Within r²SCAN on HSE06 geometries, a Fe dopant on a Hf site (Fe_Hf) in ordered Hf0.5Zr0.5O2 (Pc) (polar orthorhombic phase, Hf and Zr in alternate (001) planes, charge +2, spin 2, about C1 symmetry, nucleus: Zr with 7 O at 2.01 to 2.35 Å, 3.28 Å from the atom with the most spin) (remark: not checked against measurements; a lower, rearranged state exists; the ground state is unsure) is found to have a ⁹¹Zr nuclear quadrupole coupling constant (NQCC) of 32.6 MHz.
A native Zr interstitial (Zr_i) in monoclinic ZrO2 (P21/c) (charge +3, spin 1/2, about C1 symmetry, nucleus: Zr with 7 O at 2.01 to 2.26 Å, 2.96 Å from the atom with the most spin) was studied in HSE06 (remark: not checked against measurements), where its ⁹¹Zr nuclear quadrupole coupling constant (NQCC) equals -32.6 MHz and its asymmetry parameter η equals 0.15.